Compound	System	Functional	Remark	Result
the gas-phase dissociation HfF4(CO) → HfF3(CO) + F	-	B2GP-PLYP-D3(BJ)//ωB97X-D3(BJ)	not checked against measurements	BDE at 0 K 6.62 eV
Al(CH₃)₃(ads) → Al(CH₃)₂(ads) + CH₃(ads) on γ-TiAl(110) with Al termination	-	r²SCAN+rVV10//rev-vdW-DF2	the same calculation in rev-vdW-DF2 missed its lab check; the slab's lower magnetic state isn't used; the top lies below the separated reactants or products	forward barrier E_a,fwd, referenced to the adsorbed reactant 0.03 eV; apparent activation barrier, referenced to the gas-phase reactant -1.17 eV
Ta(CH₃O)₃(NH₃)* → Ta(CH₃O)₃(NH₂)* + H* on the N-terminated ε-TaN(101̄1) surface	-	harmonic transition-state theory on rev-vdW-DF2	this method missed its lab check on barriers	log10(k_1/s⁻¹), forward step, T = 200 °C 11.0; log10(k_1/s⁻¹), forward step, T = 300 °C 11.6; log10(k_1/s⁻¹), forward step, T = 400 °C 12.0; log10 of the backward rate constant in site⁻¹ s⁻¹ at 300 °C and unit coverages -4.6
hydrogenated amorphous SiC with 42 atomic percent hydrogen (simulated as Si₄₀C₄₄H₆₀)	one triplet O2 molecule, at one cell's bottleneck, centred 1.3 Å from the nearest atom of the undisturbed glass, closest contact O to H 2.06 Å, at the transition state	r²SCAN+rVV10	the glass is a bond-switching model; the search can miss sites where the gas takes an electron or reacts	rigid-host harmonic ω_max of the guest 1600 cm⁻¹; 2nd highest harmonic vibrational wavenumber of the guest in the rigid glass 230 cm⁻¹; harmonic wavenumber ν̃ of the 3rd highest guest mode in a rigid glass matrix 200 cm⁻¹; guest harm. vib. freq. (4th highest, glass fixed) 160 cm⁻¹; guest harm. vib. freq. (5th highest, glass fixed) 120 cm⁻¹